Computed values

HSEsol run on lead(II) zirconate (PbZrO3) (Amm2, No. 38), (001) biaxial strain, ε = +1.2% finished: calculated Eg (direct) = 3.858 eV